DFT results

We ran r²SCANh on Pt4I3Br9 (P1) (remark: doubtful: it includes the strain energy of another functional's geometry) and found that its enthalpy of mixing ΔH_mix from the C2/c end members PtI3 and PtBr3 is -10.78 meV per atom.
We ran GGA-PBEsol on PtI2Br (C2/c) and found that its enthalpy of mixing ΔH_mix from the C2/c end members PtI3 and PtBr3 is 20.38 meV per atom.